| Compound | Space group | Theory | Mean Bader basin volume (W) [Å³] | Mean Bader basin volume (Te) [Å³] | Mean Bader basin volume (Se) [Å³] |
|---|---|---|---|---|---|
| W2Te3Se | P-6m2 | r2SCAN+rVV10 | 16.2 | 29.3 | 25.8 |